{"formula": "SiC", "sg": "P6₃mc, no. 186", "case": "interstitial Li at the C core of the basal 30° Shockley partial, 4H polytype, Burgers vector 1/3⟨1-100⟩, line along ⟨11-20⟩, glide plane (0001), core structure: glide set, with its core atoms paired along the line, one defect per 12.3 Å of line", "xc": "r2SCAN", "distance from Li to its nearest atom (at the core, charge +1) [Å]": 2.15, "Löwdin charge of Li (at the core, charge +1) [e]": 0.80, "distance of its best site from the core's centre (charge +1) [Å]": 0.7, "excess Voronoi volume of its best site in the clean core (charge +1) [%]": 1.5}